Calculated properties

[GW (G0W0 from r²SCAN)] N8Si5Sn (I-4): computed band gap E_g = 5.0 eV
[LDA] V3PtN (Pm-3m): mean atomic volume = 12 Å³ per atom
[DD-r²SCANH] C10H8N2O2 (P21/c): computed minimum direct band gap = 5.489 eV
[HSE06+D3(BJ)] C8H4N2S2 (P21/c), at 4 GPa: effective mass of electrons = 3.76 m₀
[GLLB-SC] CHCl3 (P63), at 8 GPa: computed band gap E_g = 7.2 eV
[PBEsol] Br2Cl2MgRb2 (I4/mmm), on the lattice of Cs2MgBr2Cl2: hole effective mass (harmonic mean over directions) = 2.189 m₀
[PET-OMat-S (machine-learned potential)] Ni3Bi (I4/mmm): mean atomic volume = 14 Å³ per atom
[HSE06] As4Ga3In3P2 (P3m1): computed minimum direct band gap = 0.845 eV